O–H bond scission in adsorbed OH on Ir(111) with an O precoverage of 9.7 × 10^14 cm⁻², simulation cell of 1.03 nm² in the surface plane; optB88-vdW//rev-vdW-DF2 (remark: the same calculation in rev-vdW-DF2 missed its lab check on clean surfaces' barriers; the barrier may be too high, as the path starts above the reactants' lowest state; the layer rearranges into a higher form than its reference, and a lower one may exist; the search may have missed a lower arrangement of the layer); change in transition-state energy from the clean surface, with both energies relative to the gas: 1.29 eV
the gas-phase dissociation MoMeF5 → MoMeF4 + F; PBE0-D3(BJ)//ωB97X-D3(BJ) (remark: not checked against measurements); bond dissociation energy at 0 K: 3.13 eV
Mg substituting for Ru at the Σ5 (310)[001] symmetric tilt grain boundary in CsCl-type RuAl, 3.55 solute atoms per nm²; r2SCAN meta-GGA; smallest distance between an magnesium atom and any aluminum atom: 2.57 Å; smallest distance between an magnesium atom and any ruthenium atom: 2.59 Å; d_min(Mg-Mg): 2.98 Å; extra boundary-normal displacement of the grains compared with the clean boundary (positive = expansion): 0.11 Å
otherwise H-covered Si(110), reaction AsH3(g) → AsH2* + H* (dissociative adsorption) at two bonded surface atoms (bare Ge and bare Ge), 1.25 nm² cell; transition-state theory on HSE06-D3(BJ)//r2SCAN+rVV10 with a CCSD(T) cluster correction (remark: r2SCAN+rVV10 missed its lab check on barriers); log k (base 10, s⁻¹) referenced to the adsorbed state, T = 800 °C: 9.3; log k (base 10, s⁻¹) referenced to the adsorbed state, T = 1000 °C: 9.8
amorphous oxide with a metal composition of In:Ga:Zn = 2:2:1, O atom (bonded to 2 In and 1 Ga at 1.86 to 2.16 Å), quenched structure 2, no defects; r2SCAN with semicore states (remark: such values missed their lab check; a learned potential made the glass); ¹⁷O NMR quadrupolar coupling parameter C_Q: 4.44 MHz
Pca21-phase HfO₂ doped with 12.5% Y and 6.25% Ce (cation-site basis) and containing 3.12% compensating O vacancies (O-site basis), no applied stress, one quasirandom Hf₂₆Y₄Ce₂O₆₂ supercell, lowest-energy route found for polarity inversion of 32 f.u., path unconstrained; DFT (PBEsol) (remark: not checked against measurements; the polar phase is strongly distorted); polarization reversal barrier: 65.2 meV per formula unit
amorphous Ga-Zn oxide (Ga:Zn = 5:1), H atom (neighbours Ga at 1.65 Å (which has 3 O), Ga at 1.97 Å (4 O); nearest O at 2.53 and 2.53 Å) at an O vacancy holding one H (charge 0; as H on metal; the missing O was bonded to 2 Ga and 1 Zn; nearest metals Ga at 1.8 Å, Zn at 2.0 Å, Ga at 2.2 Å, Ga at 2.6 Å and Ga at 2.8 Å); HSE06 on r2SCAN geometries (remark: not checked against measurements; a learned potential made the glass; this form is never the stable one in HSE06); ¹H Fermi contact hyperfine coupling: 113 MHz; principal value of A(¹H) with the smallest magnitude: 107 MHz; A_mid(¹H) (hyperfine principal value of intermediate magnitude): 111 MHz; largest-magnitude principal value of the ¹H hyperfine tensor: 120 MHz
Pca2₁ Hf₀.₅Zr₀.₅O₂ with 6.25% Sr on cation sites, compensated by vacancies on 3.12% of O sites, (001) film, 0% biaxial strain, Hf₁₅Zr₁₅Sr₂O₆₂ SQS cell, single domain, axis 1 = long axis, axis 3 ∥ P (fluorite reference); r2SCAN meta-GGA (remark: not checked against measurements); effective thin-film piezoelectric coefficient d33,f (substrate-clamped, along the surface normal): -3.72 pm/V
entrance-channel complex for gas-phase MoOCl₄ + Si(OOH)(OSiH₃)₃ → MoO(OOSi(OSiH₃)₃)Cl₃ + HCl, singlet; second reactant: a molecular model of a hydroperoxide; surface modeled: silica; ωB97X-D3(BJ); d(H–Cl) for the bond formed by the reaction: 2.71 Å; MBO of the H–Cl bond that forms in the reaction: 0.00
otherwise clean Si(001)-2×1, calculated in a cell of four dimers, reaction Cl* + H* → HCl(g) (recombinative desorption) at the two atoms of one dimer (Si-Cl and Si-H), 1.18 nm² cell; rev-vdW-DF2//r2SCAN+rVV10 (remark: r2SCAN+rVV10 missed its lab check on barriers; no saddle was found); reaction barrier: 2.66 eV
gaseous VCl3I, name: trichloroiodovanadium; ωB97M-V without VV10//ωB97X-D3(BJ) (remark: not checked against measurements); electronic contribution to the mean static polarizability: 17.7 Å3
WO₃ [P2₁/c], As substituting for W; DD-RSH-CAM (remark: this method missed its lab check on levels); ZPL energy for hole capture by the -1 charge state: 1.95 eV; structural relaxation energy after a defect of charge -1 captures a hole: 1.76 eV; average phonon energy ⟨ħω⟩ for hole trapping at a defect of charge -1: 49 meV; lower bound on the HR factor for hole capture at charge -1: 36.0; classical activation barrier to radiationless hole capture at a centre of charge -1: 0.00 eV